monoclinic C4HN5 in P21/c, at 4 GPa by r2SCAN+D3(BJ) => distance from carbon to the furthest atom in its first coordination sphere 1.410 Å, volume change -15.28 %
monoclinic C4H6O2 in P21/c, at 1.5 GPa by HSE06+D3 => distance from carbon to the furthest atom in its first coordination sphere 1.499 Å, volume change -9.251 %
C4Se6 in P21/c, at 2 GPa by rVV10 => distance from carbon to the furthest atom in its first coordination sphere 1.900 Å, volume change -8.706 %
monoclinic C14H8S6 in P21/c, at 2 GPa by r2SCAN+D3(BJ) => distance from carbon to the furthest atom in its first coordination sphere 1.433 Å, volume change -10.30 %
monoclinic C16H8Br8GaS4Se8 in C2/c, -0.5% uniaxial strain along [001] by r2SCAN+D3(BJ) => distance from carbon to the furthest atom in its first coordination sphere 1.358 Å
monoclinic Ba5YC6 in C2/m, -0.75% uniaxial strain along [010] by GGA-PBEsol => distance from carbon to the furthest atom in its first coordination sphere 2.444 Å, ⟨ε_⊥⟩ 0.318 %
C6H16B2Cl4N2 in P-1, +4.5% biaxial strain in the (001) plane by HSE06+D3 => distance from carbon to the furthest atom in its first coordination sphere 1.092 Å
monoclinic C4H2N2O4 in P21/c, at 6 GPa by r2SCAN+D3(BJ) => distance from carbon to the furthest atom in its first coordination sphere 1.518 Å, volume change -14.18 %
monoclinic ordered Si1.5Ge0.5C in Cm, +0.75% biaxial strain in the (001) plane by GGA-PBEsol => distance from carbon to the furthest atom in its first coordination sphere 2.046 Å, out-of-plane strain normal to (001) -0.566 %
monoclinic C38H22 in P21/c, at 2 GPa by HSE06+D3 => distance from carbon to the furthest atom in its first coordination sphere 1.424 Å, volume change -12.19 %
triclinic C2H6N10O2 in P-1, at 4.5 GPa by HSE06+D3 => distance from carbon to the furthest atom in its first coordination sphere 1.421 Å, volume change -14.45 %
monoclinic perfluoroethylene (C2F4) in P21/c, at 6 GPa by HSE06+D3 => distance from carbon to the furthest atom in its first coordination sphere 1.313 Å, volume change -22.33 %
monoclinic C5H5NO3S in P21/c, at 2 GPa by r2SCAN+D3(BJ) => distance from carbon to the furthest atom in its first coordination sphere 1.385 Å, volume change -7.775 %
monoclinic C6H2Cl2O4 in P21/c, +2% biaxial strain in the (001) plane by HSE06+D3 => distance from carbon to the furthest atom in its first coordination sphere 1.505 Å, out-of-plane strain normal to (001) -2.358 %
thiourea phase V (thiocarbamide), at 8 GPa by HSE06+D3 => distance from carbon to the furthest atom in its first coordination sphere 1.320 Å, volume change -26.60 %
triclinic C4H5N3O2 in P1, +1% uniaxial strain along [010] by HSE06+D3 => distance from carbon to the furthest atom in its first coordination sphere 1.412 Å, ⟨ε_⊥⟩ -0.200 %
HfTi3C2N2 in Pmmm, -1% biaxial strain in the (001) plane by r²SCAN => distance from carbon to the furthest atom in its first coordination sphere 2.230 Å, out-of-plane strain normal to (001) 0.557 %